Calculated properties

crystal & system & theory & remark & result \\
\hline
bilayer of ZrSSe (S-Zr-Se from the bottom) on GaSe sliding from AbbA BcA to AbbA CaB stacking & registry given bottom first, anions in caps, strained to a shared lattice constant a & optB86b-vdW & not checked against measurements; sensitive to the choice of valence shells & interlayer binding energy (in AbbA BcA stacking) 20.25 meV/Å²; barrier to slide out of AbbA BcA stacking 21.21 meV per unit cell; sliding barrier per area (out of AbbA BcA stacking) 1.750 meV/Å²; interlayer slip barrier from AbbA CaB stacking 6.18 meV per unit cell; peak interlayer shear stress (out of AbbA BcA stacking) 344 MPa \\
bilayer heterojunction with a WS$_2$ top layer and a polar CuInP$_2$S$_6$ bottom layer & 2×2/1×1 stack, matching strain applied to the polar layer, its Cu-free side facing WS$_2$ and its polarization P pointing away & rev-vdW-DF2 & not checked against measurements; this method probably binds layers somewhat too strongly & interlayer cohesive energy 16.47 meV/Å² \\
HfSSe over ZrS$_2$ (Se, Hf and S planes from the bottom up) under AbC AcB-to-AbC BaC sliding & registry given bottom first, anions in caps, strained to a shared lattice constant a & optB86b-vdW & not checked against measurements; sensitive to the choice of valence shells & work of separation of the AbC AcB stacked bilayer 21.27 meV/Å²; sliding energy barrier from AbC AcB stacking 14.97 meV per unit cell; ΔE$_b$/A for sliding out of AbC AcB stacking 1.289 meV/Å²; sliding energy barrier from AbC BaC stacking 9.56 meV per unit cell; peak interlayer shear stress (AbC AcB start) 285 MPa \\
8-layer stack of BN in Ab Bc Ca Ab Bc Ca Ab Bc stacking & stacking sequence read from the bottom up, capital letters denote anions & rev-vdW-DF2 & not checked against measurements; this method probably binds layers somewhat too strongly & per-interface interlayer cohesive energy 21.53 meV/Å² \\
bilayer of GaSe-type GaInS2 (S-Ga-In-S from the bottom) on ZrS2 sliding from AbC AccA to AbC BaaB stacking & registry given bottom first, anions in caps, strained to a shared lattice constant a & rev-vdW-DF2 & not checked against measurements; this method probably binds layers somewhat too strongly & interlayer binding energy (in AbC AccA stacking) 17.07 meV/Å²; activation energy for interlayer sliding from AbC AccA stacking 19.46 meV per unit cell; ΔE/A for sliding out of AbC AccA stacking 1.646 meV/Å²; sliding barrier per unit cell out of AbC BaaB stacking 8.23 meV per unit cell \\
4-layer MoSe$_2$ with AbA CaC BcB CbC stacking & stacking sequence read from the bottom up, capital letters denote anions & optB86b-vdW & not checked against measurements; sensitive to the choice of valence shells & per-interface interlayer cohesive energy 25.10 meV/Å² \\
a bilayer of GaSe-type GaInS2 (S-In-Ga-S from the bottom) on SnS2 sliding from AbC AbbA to AbC BccB stacking & sites lettered from the bottom, anions in capitals, strained to a common lattice & LDA & not checked against measurements; the LDA lacks long-range dispersion & interlayer binding energy (in AbC BccB stacking) 9.79 meV/Å² \\
bilayer of MoSiGeN4 (N-Si-N-Mo-N-Ge-N from the bottom) on WSi2N4 sliding from AbBcBbA BcCaCcB to AbBcBbA CaAbAaC stacking & registry given bottom first, anions in caps, strained to a shared lattice constant a & LDA & not checked against measurements; the LDA lacks long-range dispersion & interlayer binding energy (in AbBcBbA BcCaCcB stacking) 9.65 meV/Å² \\
WS$_2$ monolayer supported on a polar α-In$_2$Se$_3$-like Ga$_2$S$_3$ monolayer & 2×2/√3×√3 interface, twist θ = 30°, polar sheet strained to commensurability, its P toward WS$_2$, contact on its CN = 4 side & rev-vdW-DF2 & not checked against measurements; this method probably binds layers somewhat too strongly & interlayer cohesive energy 15.27 meV/Å² \\
5-layer MoS$_2$ in the AbA-BcB-CbC-BcB-CaC stacking order & stacking sequence read from the bottom up, capital letters denote anions & rev-vdW-DF2 & not checked against measurements; this method probably binds layers somewhat too strongly & per-interface interlayer cohesive energy 22.71 meV/Å² \\
stack of α-In2Se3 (fourfold side down), α-In2Se3 (fourfold side down) and α-In2Se3 (fourfold side up) (bottom to top) in AbBcA BcCaB CbAaC stacking & stacking sequence read from the bottom up, capital letters denote anions & rev-vdW-DF2 & not checked against measurements; rough, as the gap is nearly or fully closed; sensitive to the choice of valence shells & per-interface interlayer cohesive energy 17.40 meV/Å² \\
SnSSe over SnS$_2$ (Se, Sn and S planes from the bottom up) under AbC AcB-to-AbC BaC sliding & registry given bottom first, anions in caps, strained to a shared lattice constant a & rev-vdW-DF2 & not checked against measurements; sensitive to the choice of valence shells & work of separation of the AbC AcB stacked bilayer 17.65 meV/Å²; sliding energy barrier from AbC AcB stacking 21.39 meV per unit cell; ΔE$_b$/A for sliding out of AbC AcB stacking 1.790 meV/Å²; sliding energy barrier from AbC BaC stacking 18.04 meV per unit cell; peak interlayer shear stress (AbC AcB start) 425 MPa \\
monolayer GaSe-type AlTe on a polar α-In$_2$Se$_3$-type In$_2$S$_3$ monolayer & polar layer's dipole facing GaSe-type AlTe, which lies on its fourfold side, 1×1 on 1×1 cells, polar layer strained & optB86b-vdW & not checked against measurements; sensitive to the choice of valence shells & interlayer cohesive energy 19.48 meV/Å²; vdW gap d$_{vdW}$ (atomic plane to atomic plane) 3.060 Å \\
ZrSSe over SnSe$_2$ (S, Zr and Se planes from the bottom up) under AbC AcB-to-AbC BaC sliding & registry given bottom first, anions in caps, strained to a shared lattice constant a & optB86b-vdW & not checked against measurements; sensitive to the choice of valence shells & work of separation of the AbC BaC stacked bilayer 20.83 meV/Å²; sliding energy barrier from AbC BaC stacking 20.53 meV per unit cell; ΔE$_b$/A for sliding out of AbC BaC stacking 1.671 meV/Å²; sliding energy barrier from AbC AcB stacking 7.46 meV per unit cell; peak interlayer shear stress (AbC BaC start) 342 MPa \\
monolayer boron phosphide on a polar monolayer of α-In2Se3-type Ga2Se3 & 2×2 on √3×√3 cells, rotated by 30°, the polar layer strained to fit, the polar layer's dipole towards boron phosphide, which lies on its fourfold side & r2SCAN+rVV10 & not checked against measurements & interlayer cohesive energy 13.90 meV/Å²; vdW gap d$_{vdW}$ (atomic plane to atomic plane) 3.730 Å; ΔV (vacuum above minus vacuum below) 1.390 V; electron transfer from the polar layer to boron phosphide -3.41 ×10¹² cm⁻² \\
parallel bilayer of CdI2-type CaCl2 sliding from AbC AbC to AbC BcA stacking & stacking sequence read from the bottom up, capital letters denote anions & LDA & not checked against measurements; the LDA lacks long-range dispersion & interlayer binding energy (in AbC BcA stacking) 7.40 meV/Å² \\
stack of α-In2Se3-type In2S3 (fourfold side up), α-In2Se3-type In2S3 (fourfold side down) and α-In2Se3-type In2S3 (fourfold side down) (bottom to top) in AcBbA BcCaB CaAbC stacking & stacking sequence read from the bottom up, capital letters denote anions & optB86b-vdW & not checked against measurements; rough, as the gap is nearly or fully closed; this method probably binds layers somewhat too strongly & per-interface interlayer cohesive energy 19.47 meV/Å² \\
monolayer ZrS2 on a polar monolayer of CuInP2Se6 & √3×√3 on 1×1 cells, rotated by 30°, the polar layer strained to fit, the polar layer's dipole towards ZrS2, which lies on its side with the Cu & rev-vdW-DF2 & not checked against measurements; rough, as the gap is nearly or fully closed; sensitive to the choice of valence shells & interlayer cohesive energy 19.75 meV/Å²; vdW gap d$_{vdW}$ (atomic plane to atomic plane) 3.060 Å \\
a stack of MoSe2, WSe2 and WSe2 (bottom to top) in AbA CaC AbA stacking & sites lettered from the bottom, anions in capitals, strained to a common lattice & rev-vdW-DF2 & not checked against measurements; sensitive to the choice of valence shells & per-interface interlayer cohesive energy 22.43 meV/Å² \\
a 6-layer stack of WS2 in AbA BcB CaC BcB CaC BcB stacking & sites lettered from the bottom, anions in capitals & r2SCAN+rVV10 & not checked against measurements & per-interface interlayer cohesive energy 22.39 meV/Å² \\
parallel bilayer of CdI2-type ZnBr2 on HfSe2 sliding from AbC AbC to AbC BcA stacking & registry given bottom first, anions in caps, strained to a shared lattice constant a & LDA & not checked against measurements; the LDA lacks long-range dispersion & E$_b$ (AbC AbC) 9.90 meV/Å² \\
5-layer WSe$_2$ (stacking AbA, CaC, AcA, BaB, AbA) & stacking sequence read from the bottom up, capital letters denote anions & rev-vdW-DF2 & not checked against measurements; sensitive to the choice of valence shells & per-interface interlayer cohesive energy 22.79 meV/Å² \\
monolayer PtSe2 on a polar monolayer of CuBiP2S6 & √3×√3 on 1×1 cells, rotated by 30°, the polar layer strained to fit, the polar layer's dipole towards PtSe2, which lies on its side with the Cu & optB86b-vdW & not checked against measurements; sensitive to the choice of valence shells & interlayer cohesive energy 21.76 meV/Å²; vdW gap d$_{vdW}$ (atomic plane to atomic plane) 2.900 Å \\
a bilayer of H-WSeTe (Te-W-Se from the bottom) on H-WSeTe (Se-W-Te from the bottom) sliding from AbA BaB to AbA CbC stacking & sites lettered from the bottom, anions in capitals & rev-vdW-DF2 & not checked against measurements; sensitive to the choice of valence shells & E$_b$ per unit area between layers stacked AbA BaB 24.51 meV/Å²; activation energy for sliding away from AbA BaB stacking 54.09 meV per unit cell; area-normalized sliding barrier from the AbA BaB state 5.360 meV/Å²; sliding energy barrier from AbA CbC stacking 0.52 meV per unit cell; maximum interlayer shear stress τ$_{max}$ (from AbA BaB stacking) 941 MPa \\